Computed values

According to r2SCAN, Fe2NiGa (P4/mmm) has a smallest iron–iron separation d_min of 2.50 Å and a distance between the nearest nickel and gallium atoms of 2.50 Å.

At the r2SCAN+U shifted to the HSE06 gap level, orthorhombic manganese sulfate (#63) shows a direct optical absorption onset E_onset at 1 μm⁻¹ of 6.42 eV, a computed blueshift of the absorption onset from the bandgap of 0.44 eV, a direct optical absorption onset E_onset at 10 μm⁻¹ of 7.02 eV, a direct-transition absorption coefficient α(589 nm) of 0.00 per μm and a η_max of an ideal 0.5 μm thick solar cell (direct transitions only) of 0.0 %.

At the r2SCAN level, monoclinic RhInSr2O6 (#14) shows a splitting between the top valence band and the next same-spin band of 0.00 eV.

At the r2SCAN level, orthorhombic ordered Hf0.5Zr0.5Al (#38) shows a K0 of 120 GPa.

At the r2SCAN+rVV10 shifted to the HSE06 gap level, rhombohedral ordered Sn0.75Ge0.25Br2 (#166) shows an ordinary-ray index of refraction at a wavelength of 589 nm of 2.51 and a refractive index along the c axis at 589 nm of 2.42.

According to r2SCAN, LaYMo2Si2C (Cm) has a K0 of 132 GPa.

According to r2SCAN, PrCuSi (P63/mmc) has an interband part of Im ε(ω) at a photon energy of 3 eV of 9.5 and an interband part of Im ε(ω) at a photon energy of 5 eV of 10.

At the r2SCAN level, orthorhombic ErCmS3 (#63) (remark: 4f levels left out) shows a hull distance of 5 meV/atom, a D_calc of 7.37 g/cm^3 and a total mag. moment w/o 4f contribution of 0.00 μB per formula unit.

According to r2SCAN, L21 GaTaFe2 has a d(log moment)/d(log volume) of 2.36 and a B of 160 GPa.

According to r2SCAN, orthorhombic Co5Mn3 (#65) has a μ_0M_s of 2.27 T and a Fermi-level spin polarization of 58 %.

According to r2SCAN + spin-orbit coupling, orthorhombic BiPbFr (#44) has an energy separation of the spin-split valence bands of 85 meV, an α (VB spin splitting) of 0.67 eV Å and a CB spin splitting of 130 meV.

At the r2SCAN level, ScAl2 (P63/mmc) shows a C11 of 201 GPa, a C12 of 39.0 GPa, a C13 of 50.3 GPa, a C33 of 173 GPa and a C44 of 71.8 GPa.

At the r2SCAN+rVV10 shifted to the HSE06 gap level, monoclinic CaSb2S4 (#5) shows a computed blueshift of the absorption onset from the bandgap of 0.53 eV, a direct optical absorption onset E_onset at 10 μm⁻¹ of 3.09 eV, a direct-transition absorption coefficient α(589 nm) of 0.00 per μm and a η_max of an ideal 0.5 μm thick solar cell (direct transitions only) of 9.9 %.

According to r2SCAN, tetragonal RhNiMn2N (#123) has a dip position in the reflection spectrum of 440 nm and a reflectivity at the dip of 49 %.

At the r2SCAN level, tetragonal Pt2Zr2Mg (#127) shows a shear modulus of elasticity of 48.2 GPa, an E of 130 GPa, a Poisson's ratio σ of 0.35, a D_calc of 10.2 g/cm^3, a B of 145 GPa and an A^U of 0.49.

According to r2SCAN, tetragonal GaIr6Ru (#123) has a density of states at the Fermi level with spin-orbit coupling of 0.58 per eV per atom.